First-principles data

| Compound | Symmetry | Method | Largest atomic spin magnetic moment [Bohr magnetons] |
|---|---|---|---|
| orthorhombic CrF10MnRb2 | No. 26 | r2SCAN | 2.790 |